First-principles data

m-hafnium oxide, Ti at the Hf position (Ti_Hf), charge +1, spin 1/2, about C1 symmetry, nucleus: Ti with 7 O at 1.88 to 2.24 Å, part of the defect, 2.07 Å from the atom with the most spin by DFT-HSE06 (remark: transition-metal guests' couplings missed their lab check; much of the isotropic part may be the PAW potential's error; the orbital term is left out, and may be large) => isotropic part of the ⁴⁷Ti hyperfine tensor 3.23 MHz